Calculated properties

In<sub>3</sub>AlPAs<sub>3</sub> (space group P3m1) by PBEsol → lattice constant a 4.181 Å, lattice constant c 13.74 Å
ilmenite-type ZnTiO3 (space group R-3), V substituting for Ti, 1 in 8 by r2SCAN → lattice constant a 5.063 Å, lattice constant c 13.87 Å, mean distance from the doped site to its 6 nearest neighbours 1.951 Å, change in volume per atom -0.363 %